formula; case; method; distance from the scandium centre to a ligand nitrogen atom [Å]; distance between Sc and O [Å]; angle between two Sc–N bonds [°]; ∠N–Sc–O [°]
gaseous Sc(NMe2)2(OH); name: bis(dimethylamido)(hydroxo)scandium; ωB97X-D3(BJ); 1.996; 1.890; 122; 119